First-principles data

## MnBO$_{3}$ (space group C2/c, no. 15)
r2SCAN+U shifted to the HSE06 gap results
refractive index at 589 nm in a direction 22° from the a axis: 2.06
index of refraction along b at a wavelength of 589 nm: 2.45
RI at 589 nm (54° from the c axis): 2.55

## Fr$_{2}$VCl$_{5}$F (space group I4mm, no. 107)
r2SCAN+U+rVV10 shifted to the HSE06 gap results
long-wavelength index of refraction: 1.79
ε$_{∞}$: 3.19
optical constant n at 589 nm: 1.84
Δn(λ → ∞): 0.009
double refraction for 589 nm light: 0.006
Abbe number: 18

## ScTaNb4 (space group P-1)
r2SCAN results
remark: metallic, and in good metals electrons carry most of the heat
B/G: 4.23
longitudinal wave velocity: 4.59 km s⁻¹
transverse acoustic velocity: 1.95 km s⁻¹
mean sound velocity v$_{m}$: 2.20 km s⁻¹
Debye temperature: 247 K
minimum lattice thermal conductivity κ$_{min}$: 0.67 W/mK

## Pb$_{3}$Po$_{2}$Br$_{2}$ (space group C2/m, no. 12)
r2SCAN+rVV10 shifted to the HSE06 gap results
RI at 589 nm (26° from the c axis): 3.51
index of refraction along b at a wavelength of 589 nm: 5.57
refractive index at 589 nm in a direction 15° from the a axis: 5.51

## C$_{15}$H$_{12}$AgF$_{3}$N$_{4}$O$_{3}$S (space group P$\bar{1}$, no. 2)
r2SCAN+rVV10 shifted to the HSE06 gap results
long-wavelength index of refraction: 1.78
ε$_{∞}$: 3.16
optical constant n at 589 nm: 1.84
Δn(λ → ∞): 0.432
double refraction for 589 nm light: 0.527
Abbe number: 15

## W$_{4}$Fe$_{3}$ (space group P6/mmm, no. 191)
r2SCAN results
Bader volume averaged over W sites: 15.7 Å³
Bader volume averaged over Fe sites: 11.2 Å³

## RbTlGa$_{2}$F$_{8}$ (space group I$\bar{4}$, no. 82)
r2SCAN shifted to the HSE06 gap results
long-wavelength index of refraction: 1.51
ε$_{∞}$: 2.27
optical constant n at 589 nm: 1.52
Δn(λ → ∞): 0.004
double refraction for 589 nm light: 0.004
Abbe number: 48

## Ti$_{2}$Co$_{3}$Ge (space group P6$_{3}$/mmc, no. 194)
r2SCAN results
μ_Ti: -0.22 μB
μ_Co: 0.39 μB

## Pm$_{3}$FeO$_{6}$ (space group Cmc2$_{1}$, no. 36)
r2SCAN+U results
remark: 4f levels left out
calculated smallest direct gap: 3.53 eV

## HfZr$_{4}$N (space group C2/c, no. 15)
r2SCAN results
CIE L*: 80
a*: 0.00
yellowness (b*): 2
C*$_{ab}$: 2

## AuGeAs$_{2}$ (space group I$\bar{4}$2d, no. 122)
r2SCAN results
formation energy per atom: 0.03 eV per atom

## MnCu$_{8}$Zn$_{2}$ (space group P$\bar{1}$, no. 2)
r2SCAN results
net magnetization: 0.00 μ_B/atom

## Ca$_{2}$Eu$_{2}$BiAsO (space group I4mm, no. 107)
r2SCAN+rVV10 results
total spin moment M$_{spin}$ with spin–orbit coupling (SOC): 13.96 μB per formula unit

## Au (gold) (space group Im$\bar{3}$m, no. 229)
r2SCAN results
bandgap calculated with spin–orbit coupling (SOC): 0.00 eV
measured: Au (Fm-3m): band gap = 0 eV (a metal, no gap)

## Bi5Ti3K (space group #191)
r2SCAN+rVV10 results
mean net atomic charge of K from Bader analysis: 0.81 e
mean net atomic charge of Ti from Bader analysis: 0.92 e
mean net atomic charge of Bi from Bader analysis: -0.71 e

## SrEuMnO$_{4}$ (space group I4mm, no. 107)
r2SCAN+U results
formation energy per atom: -2.85 eV per atom

## La$_{2}$Cr$_{2}$C$_{3}$ (space group C2/m, no. 12)
r2SCAN results
La 5d PDOS at E$_{F}$ (states/eV/La atom): 0.43
La 4f PDOS at E$_{F}$ (states/eV/La atom): 0.070
Cr 3d PDOS at E$_{F}$ (states/eV/Cr atom): 0.76
C 2p PDOS at E$_{F}$ (states/eV/C atom): 0.091

## C$_{16}$H$_{19}$NO$_{3}$S (space group P1, no. 1)
r2SCAN + spin-orbit coupling results
r2SCAN+SOC band gap: 2.71 eV

## trirutile-type nickel antimonate
r2SCAN+U results
absolute value of the nuclear quadrupole coupling constant of antimony: 59.0 MHz
highest nuclear quadrupole resonance frequency of antimony: 17.6 MHz

## MnIn$_{2}$Se$_{3}$S (space group P1, no. 1)
r2SCAN+rVV10 results
shear modulus G: 16.4 GPa
Young's modulus E: 42.6 GPa
Poisson ratio (ν): 0.29
volumetric mass density: 4.89 g/cm^3
modulus of hydrostatic compression: 34.1 GPa
universal anisotropy factor A$_{U}$: 1.4

## C$_{5}$H$_{8}$AgBrN$_{2}$ (space group C2/m, no. 12)
r2SCAN+rVV10 results
Bader volume averaged over Ag sites: 24.2 Å³
Bader volume averaged over C sites: 9.6 Å³
Bader volume averaged over N sites: 10.5 Å³
Bader volume averaged over H sites: 6.5 Å³
Bader volume averaged over Br sites: 38.4 Å³

## La$_{3}$SbO$_{3}$ (space group C2/m, no. 12)
r2SCAN results
elastic stiffness constant C$_{11}$: 124 GPa
elastic stiffness constant C$_{12}$: 67.6 GPa
elastic stiffness constant C$_{13}$: 56.1 GPa
elastic stiffness constant C$_{22}$: 162 GPa
elastic stiffness constant C$_{23}$: 67.7 GPa
elastic stiffness constant C$_{33}$: 119 GPa

## stillwellite-type lead borophosphate
r2SCAN results
∂E$_{g}$/∂p: 59.5 meV/GPa
calculated derivative of the band gap with respect to ln V: -6.02 eV
modulus of hydrostatic compression: 101 GPa

## Ba$_{2}$SnSb$_{2}$ (space group Cmc2$_{1}$, no. 36)
r2SCAN+rVV10 results
calculated smallest direct gap: 0.70 eV
bandgap calculated with spin–orbit coupling (SOC): 0.19 eV

## MgMnUO6 (space group P42nm)
HSE06 results
calculated bandgap: 2.71 eV

## Rh$_{8}$Zn$_{5}$B$_{4}$ (space group Cmmm, no. 65)
r2SCAN results
reflectivity at 450 nm: 44 %
reflectivity at 550 nm: 49 %
reflectivity at 633 nm: 51 %
reflectivity at 650 nm: 52 %

## HfZr3C2 (space group P-3m1)
r2SCAN results
N(E$_{F}$) including spin-orbit coupling: 0.57 per eV per atom
cohesive energy with SOC: 7.04 eV per atom

## Y$_{2}$Fe$_{3}$Si$_{5}$ (space group P4/mnc, no. 128)
r2SCAN results
minimum Fe–Si interatomic distance: 2.31 Å
minimum Y–Si interatomic distance: 2.75 Å

## Sc$_{6}$Rh$_{5}$Pd (space group Immm, no. 71)
r2SCAN results
zz component of the Pd electric-field-gradient tensor in its principal axis system: -0.36 ×10²¹ V/m²
Pd-site field-gradient asymmetry parameter: 0.52
absolute value of the nuclear quadrupole coupling constant of palladium: 5.68 MHz
highest nuclear quadrupole resonance frequency of palladium: 1.63 MHz

## RuBi$_{4}$I$_{2}$ (space group I4/m, no. 87)
r2SCAN+rVV10 results
absolute value of the nuclear quadrupole coupling constant of iodine: 550 MHz
highest nuclear quadrupole resonance frequency of iodine: 156 MHz

## NiPd$_{3}$As$_{2}$ (space group Ibam, no. 72)
r2SCAN results
absolute value of the nuclear quadrupole coupling constant of arsenic: 56.3 MHz
highest nuclear quadrupole resonance frequency of arsenic: 28.2 MHz

## Y$_{2}$MgRhO$_{6}$ (space group R3, no. 146)
r2SCAN results
n-type DOS effective mass: 7.3 m_0
conduction band effective density of states N$_{c}$ at 300 K: 4.9e+20 cm^-3
energy distance to the next-lowest conduction band with the same spin orientation: 2.26 eV
effective mass of holes: 3.7 m_0
valence-band density-of-states effective mass: 3.4 m_0
N$_{v}$ at 300 K: 1.6e+20 cm^-3